AuGeP (C2) by r2SCAN shifted to the HSE06 gap → calculated onset above band gap 0.51 eV, onset of direct absorption at 10 per μm 1.29 eV, direct absorption at 589 nm 40 per μm, efficiency of an ideal solar cell 0.5 μm thick by direct absorption 13.8 %
CdHgAt4 (P-4m2) by r2SCAN+rVV10 shifted to the HSE06 gap → calculated onset above band gap 0.05 eV, onset of direct absorption at 10 per μm 2.65 eV, direct absorption at 589 nm 4.3 per μm, efficiency of an ideal solar cell 0.5 μm thick by direct absorption 29.3 %
NiP4O12 (C2/c) by r2SCAN+U shifted to the HSE06 gap → calculated onset above band gap 0.08 eV, onset of direct absorption at 10 per μm 2.46 eV, direct absorption at 589 nm 0.00 per μm, efficiency of an ideal solar cell 0.5 μm thick by direct absorption 13.3 %
Rb3MoN3 (Cmcm) by r2SCAN shifted to the HSE06 gap → calculated onset above band gap 0.05 eV, onset of direct absorption at 10 per μm 2.31 eV, direct absorption at 589 nm 0.00 per μm, efficiency of an ideal solar cell 0.5 μm thick by direct absorption 17.6 %
CdCu2SiTe2S2 (Fmm2) by r2SCAN shifted to the HSE06 gap → calculated onset above band gap 0.31 eV, onset of direct absorption at 10 per μm 2.73 eV, direct absorption at 589 nm 5.4 per μm, efficiency of an ideal solar cell 0.5 μm thick by direct absorption 24.5 %
MgCeBa3S6 (R-3c) by r2SCAN+rVV10 shifted to the HSE06 gap → calculated onset above band gap 0.00 eV, onset of direct absorption at 10 per μm 2.57 eV, direct absorption at 589 nm 0.00 per μm, efficiency of an ideal solar cell 0.5 μm thick by direct absorption 18.1 %
ZnMn3O13P3 (P2_1/m) by r2SCAN+U shifted to the HSE06 gap → calculated onset above band gap 0.13 eV, onset of direct absorption at 10 per μm 2.71 eV, direct absorption at 589 nm 0.00 per μm, efficiency of an ideal solar cell 0.5 μm thick by direct absorption 10.5 %
C15H13N3O3 (P-1) by r2SCAN+rVV10 shifted to the HSE06 gap → calculated onset above band gap 0.01 eV, onset of direct absorption at 10 per μm 3.00 eV, direct absorption at 589 nm 0.00 per μm, efficiency of an ideal solar cell 0.5 μm thick by direct absorption 8.9 %